| Compound | Symmetry | Case | Method | Remark | Result |
|---|---|---|---|---|---|
| amorphous ternary oxide containing indium and gallium in a mole ratio of 3 to 1 | - | O atom (bonded to 4 In; 2.98 Å from the defect) at an O vacancy holding one H (charge +1; as H on metal; the missing O was bonded to 4 In; nearest metals In at 2.2 Å, In at 2.4 Å, In at 2.6 Å, In at 2.7 Å and Ga at 2.9 Å) | r²SCAN | not checked against measurements; a learned potential made the glass; without the cell's charged background, about 0.2 eV higher per unit of positive charge; with the core hole its sign may differ | O 1s binding energy shift in the initial-state approximation, relative to the O mean in the pristine film 0.18 eV; defect-induced initial-state shift in the O 1s binding energy of the same atom 0.04 eV |
| F2 adsorbed on GaN(0001), with OH on three in four of the top Ga atoms and H2O on the rest | - | coverage 0.95 per nm², intact | r2SCAN+rVV10 | not checked against measurements; the slab has an unscreened polarization field; the surface is metastable, as it has a lower form; at best metastable, as a reacted form is lower in r2SCAN+rVV10 | ΔE_ads (negative means binding) -0.32 eV |
| clean InSb(110) | - | reaction Ga(C2H5)3(g) → Ga(C2H5)2* + C2H5* (dissociative adsorption; Ga(C2H5)2 goes to the Sb atom and C2H5 to the In atom) at two bonded surface atoms (bare In and bare Sb), 1.80 nm² cell | transition-state theory on HSE06-D3(BJ)//r2SCAN+rVV10 | r2SCAN+rVV10 missed its lab check on barriers | log10 of the surface reaction rate constant in s⁻¹, starting from the adsorbed state, at 300 °C 9.7; log10 of the surface reaction rate constant in s⁻¹, starting from the adsorbed state, at 400 °C 10.0; log10 of the surface reaction rate constant in s⁻¹, starting from the adsorbed state, at 500 °C 10.3 |
| TaC | Fm-3m | free-standing 0.22 nm thick (100) film, 1 atomic layer, 300 K, current along [001] | r²SCAN | not checked against measurements; magnetic here, unlike the bulk, perhaps spuriously | ballistic conductance per unit width G/W 1.21 G₀/nm; area-normalized ballistic conductance 0.418 ×10¹⁵ S/m²; ratio of ballistic conductance per cross-sectional area to that of the bulk 0.444; σ/σ_bulk in the constant relaxation time approximation with τ = τ_bulk 0.214; percentage of ballistic conductance carried by majority-spin electrons 86 % |
| Ge(111), H-capped at every top Ge atom, with F in place of 2.4 H per nm² | - | removal of one surface atom as GeF2(g), 1.25 nm^2 surface supercell | RPBE//r2SCAN+rVV10 | not checked against measurements; an upper bound | energy cost of removal at the easiest site found, with any ligands abstracted from the surface 2.59 eV |
| Rh cluster with 6 atoms on θ-TaN(0001), the next N sites being fully occupied by NH | - | most stable structure located, not reacted with the substrate | RPBE | the same calculation in r2SCAN+rVV10 missed its lab check; a lower flat form between the capping groups may have been missed; the intact adatom is only metastable; rests on an intact structure that is metastable against reacting with the surface; a cluster changed between flat and heaped in this method; an idealized termination; the flat form isn't level | energy released per atom when isolated adatoms aggregate into the cluster (positive if exothermic) 2.00 eV; detachment energy of one atom to an isolated adatom 2.88 eV |
| a-SiO2 (4.1 OH/nm²) | - | Zr atom (in C5H5Zr; bonded to 5 C, and to 3 O of the surface) of the adsorbed product of the step O-H* + (O)2Zr(C5H5)(NMe2)* → (O)3Zr(C5H5)* + HNMe2 (earlier: ZrCp(NMe2)3 binds at O-H and loses NMe2 as HNMe2, then the grafted group loses NMe2 as HNMe2 to another O-H), surface coverage 0.69 nm⁻² | r2SCAN ΔSCF on r2SCAN+rVV10 geometries | its lab check passed, but had no case like this; one small patch, and a learned potential made the glass; the surface is metastable, as it has a lower form; its calibration, in a metal, may not carry over; the product may have lower forms; less sure for a transition metal in a compound | Zr 3d5/2 binding energy (referenced to the vacuum level of the adsorbate-free surface, calibrated to one measured line) 187.89 eV |
| wurtzite AlN | P63mc | Si-vacancy pair (Si_Al–Va_Al), M_tot = 1 μ_B at q = -1, M_tot = 0 μ_B at q = -2, metastable state at q = -1 | HSE | - | configuration-coordinate difference ΔQ between the q = -1 and q = -2 equilibrium geometries 1.33 amu^½ Å; peak atomic displacement for the -1/-2 charge-state pair 0.13 Å |